We ran r²SCAN+rVV10 on the (110) surface plane of LaAlN (P4/nmm, No. 129) and found that its surface energy per unit area is 0.8 J m-2.